DFT results

Formula, Space group, Case, Theory, Result
SrNb8O14, Pbam, "(110) surface, ending in Sr2O2 over Nb and, on the other side, ending in Nb over 2 O", r2SCAN, averaged surface energy E_surf 1.37 J m-2; mean surface stress (f_xx + f_yy)/2 (tension positive) -0.9 N/m
cerium gold silicide (CeAu4Si2), "Cmmm, #65", "(110) surface, Au-terminated, with Ce beneath and, on the other side, Au-terminated, with Si beneath", r2SCAN, averaged surface energy E_surf 1.20 J m-2; mean surface stress (f_xx + f_yy)/2 (tension positive) 1.8 N/m
barium iron tungsten oxide (Ba3Fe2WO9), "P6_3mc, #186", "(10-12) surface, terminated by 2 O, with Fe beneath and, on the other side, O-terminated, with Ba beneath", r2SCAN+U, averaged surface energy E_surf 1.04 J m-2; mean surface stress (f_xx + f_yy)/2 (tension positive) 0.9 N/m
europium cobalt phosphide (Eu2Co12P7), "P-6, #174", "(0001) surface, EuCo6P4-terminated, with EuCo6P3 beneath and, on the other side, EuCo6P3-terminated, with EuCo6P4 beneath", r2SCAN, averaged surface energy E_surf 1.88 J m-2; mean surface stress (f_xx + f_yy)/2 (tension positive) 2.2 N/m
(11-1) Co3AsO8 surface, "C2/m, #12", "terminated by 2 O, with 2 Co beneath and, on the other side, CoAsO4-terminated, with 2 O beneath", r2SCAN+U, averaged surface energy E_surf 1.08 J m-2; occupied surface-state energy relative to the VBM 0.19 eV; empty surface state depth below E_C 0.74 eV; mean surface stress (f_xx + f_yy)/2 (tension positive) 0.6 N/m
(101) tetragonal LaPt2Ge2 surface, -, "terminated by 2 La, with PtGe beneath and, on the other side, PtGe-terminated, with PtGe and PtGe beneath", r2SCAN, averaged surface energy E_surf 1.23 J m-2; mean surface stress (f_xx + f_yy)/2 (tension positive) 1.0 N/m
L12 Cu3Au, Pm-3m, "(100) surface, ending in 2 Cu over CuAu and, on the other side, ending in CuAu over 2 Cu", r2SCAN, averaged surface energy E_surf 1.54 J m-2; mean surface stress (f_xx + f_yy)/2 (tension positive) 1.6 N/m
calcium tin oxide (CaSn2O5), "P-1, #2", "(001) surface, O-terminated, with Sn beneath and, on the other side, O-terminated, with O and Ca beneath", r2SCAN, averaged surface energy E_surf 1.43 J m-2; occupied surface-state energy relative to the VBM 0.71 eV; mean surface stress (f_xx + f_yy)/2 (tension positive) -0.3 N/m
lanthanum palladium aluminum silicide (La2Pd3AlSi4), "P-4m2, #115", "(001) surface, Pd-terminated, with 2 Si beneath and, on the other side, La-terminated, with Si beneath", r2SCAN, averaged surface energy E_surf 1.59 J m-2; mean surface stress (f_xx + f_yy)/2 (tension positive) 2.0 N/m
Y-Rh-Al compound Y10RhAl3, "P6_3/mmc, #194", "(10-10) surface, terminated by 2 Y, with Y beneath and, on the other side, Y-terminated, with 2 Al beneath", r2SCAN, averaged surface energy E_surf 1.14 J m-2; mean surface stress (f_xx + f_yy)/2 (tension positive) 1.3 N/m
LaRhSi3, I4mm, "(101) surface, ending in La over Si and, on the other side, ending in Si over Si and Rh", r2SCAN, averaged surface energy E_surf 1.44 J m-2; mean surface stress (f_xx + f_yy)/2 (tension positive) 1.5 N/m
(101) Ag4TeSe5 surface, "I4/m, #87", "Se-terminated, with Ag and Se beneath and, on the other side, Ag-terminated, with Se, Ag and Se beneath", r2SCAN, averaged surface energy E_surf 0.41 J m-2; mean surface stress (f_xx + f_yy)/2 (tension positive) 0.2 N/m
ThSiSe, I4/mmm, "(101) surface, ending in Si over Se and, on the other side, ending in Se over Th", r2SCAN, averaged surface energy E_surf 1.17 J m-2; mean surface stress (f_xx + f_yy)/2 (tension positive) 1.7 N/m
Ta-Mn-Fe compound Ta4Mn3Fe, "Pmmm, #47", "(010) surface, Ta2Mn2-terminated, with Ta2MnFe beneath and, on the other side, Ta2MnFe-terminated, with Ta2Mn2 beneath", r2SCAN, averaged surface energy E_surf 2.80 J m-2; mean surface stress (f_xx + f_yy)/2 (tension positive) 2.3 N/m
uranium platinum germanide (UPtGe), "Imm2, #44", "(001) surface, terminated by 2 Pt, with U beneath and, on the other side, terminated by 2 Ge, with U beneath", r2SCAN, averaged surface energy E_surf 1.66 J m-2; mean surface stress (f_xx + f_yy)/2 (tension positive) 2.5 N/m
"iron(II,III) oxide (Fe3O4)", "Cmcm, #63", "(001) surface, FeO-terminated, with O beneath and, on the other side, O-terminated, with Fe beneath", r2SCAN+U, averaged surface energy E_surf 1.08 J m-2; mean surface stress (f_xx + f_yy)/2 (tension positive) -1.6 N/m
(001) super-Cmcm indium antimonide surface, -, "InSb-terminated, with In beneath and, on the other side, In-terminated, with Sb beneath", r2SCAN+rVV10, averaged surface energy E_surf 0.46 J m-2; mean surface stress (f_xx + f_yy)/2 (tension positive) 0.7 N/m
La8Cu3O16, P1, "(01-1) surface, ending in O over La and O and, on the other side, ending in La over O and O", r2SCAN, averaged surface energy E_surf 0.95 J m-2; mean surface stress (f_xx + f_yy)/2 (tension positive) -0.2 N/m
(101) RhAsO4 surface, "I4_1md, #109", "As-terminated, with O beneath and, on the other side, O-terminated, with RhO2 beneath", r2SCAN, averaged surface energy E_surf 1.36 J m-2; mean surface stress (f_xx + f_yy)/2 (tension positive) -0.4 N/m
(101) CuIn3As2Se2 surface, "P-4m2, #115", "As-terminated, with In and Se beneath and, on the other side, In-terminated, with As and Cu beneath", r2SCAN+rVV10, averaged surface energy E_surf 0.74 J m-2; mean surface stress (f_xx + f_yy)/2 (tension positive) 0.4 N/m
UFeGa5, P4/mmm, "(100) surface, ending in 3 Ga over UFeGa2 and, on the other side, ending in UFeGa2 over 3 Ga", r2SCAN, averaged surface energy E_surf 1.57 J m-2; mean surface stress (f_xx + f_yy)/2 (tension positive) 2.1 N/m
niobium tungsten oxide (Nb9WO25), "C2, #5", "(001) surface, terminated by half a plane of O, with Nb, O, half a plane of O and Nb beneath and, on the other side, terminated by half a plane of O, with half a plane of O and W beneath", r2SCAN+U, averaged surface energy E_surf 1.11 J m-2; mean surface stress (f_xx + f_yy)/2 (tension positive) 2.0 N/m
rhodium bismuth sulfide (Rh7Bi4S4), "C2/m, #12", "(20-1) surface, terminated by 2 Rh, with Bi beneath and, on the other side, Bi-terminated, with Bi and RhS2 beneath", r2SCAN, averaged surface energy E_surf 0.92 J m-2; mean surface stress (f_xx + f_yy)/2 (tension positive) 2.7 N/m
V-Cr compound V7Cr, "I4/mmm, #139", "(001) surface, terminated by 2 V, with 2 V and VCr beneath and, on the other side, terminated by 2 V, with VCr beneath", r2SCAN, averaged surface energy E_surf 2.43 J m-2; mean surface stress (f_xx + f_yy)/2 (tension positive) 1.4 N/m
CuZr5S10, P1, "(01-1) surface, ending in 5 S over 5 Zr, 5 S and Cu and, on the other side, ending in Cu over 5 S", r2SCAN, averaged surface energy E_surf 0.13 J m-2; mean surface stress (f_xx + f_yy)/2 (tension positive) -0.1 N/m
La-Ni-Sn compound LaNi4Sn, "Cmmm, #65", "(001) surface, Ni2Sn-terminated, with LaNi2 beneath and, on the other side, LaNi2-terminated, with Ni2Sn beneath", r2SCAN, averaged surface energy E_surf 1.51 J m-2; mean surface stress (f_xx + f_yy)/2 (tension positive) 2.4 N/m
chromium niobium sulfide (CrNb4S8), "P6_3/mmc, #194", "(0001) surface, Cr-terminated, with 4 S beneath and, on the other side, terminated by 4 S, with 4 Nb beneath", r2SCAN, averaged surface energy E_surf 0.69 J m-2; mean surface stress (f_xx + f_yy)/2 (tension positive) -0.5 N/m
titanium niobium oxide (TiNbO4), "Cm, #8", "(001) surface, terminated by half a plane of Nb, with TiO beneath and, on the other side, terminated by half a plane of Nb, with O beneath", r2SCAN, averaged surface energy E_surf 1.35 J m-2; mean surface stress (f_xx + f_yy)/2 (tension positive) 0.5 N/m
Mn-V-Ga compound Mn2VGa, "Fm-3m, #225", "(100) surface, VGa-terminated, with 2 Mn beneath and, on the other side, terminated by 2 Mn, with VGa beneath", r2SCAN, averaged surface energy E_surf 1.77 J m-2; mean surface stress (f_xx + f_yy)/2 (tension positive) 1.9 N/m
Fe5Al4Si, P4/mmm, "(001) surface, ending in Fe over Al, Fe, Al and Fe and, on the other side, ending in Al over Fe, Al and Fe", r2SCAN, averaged surface energy E_surf 2.64 J m-2; mean surface stress (f_xx + f_yy)/2 (tension positive) 1.2 N/m
Zr-Ti-Zn compound Zr3TiZn8, "R3m, #160", "(0001) surface, Zr-terminated, with Zn beneath and, on the other side, terminated by 3 Zn, with Zr, Zn and Ti beneath", r2SCAN, averaged surface energy E_surf 1.70 J m-2; mean surface stress (f_xx + f_yy)/2 (tension positive) 1.6 N/m
Gd4Zr3O12, P1, "(21-3) surface, ending in Gd4Zr3O9 over 3 O and, on the other side, ending in 3 O over Gd4Zr3O9", r2SCAN, averaged surface energy E_surf 1.28 J m-2; occupied surface-state energy relative to the VBM 0.40 eV; mean surface stress (f_xx + f_yy)/2 (tension positive) 1.0 N/m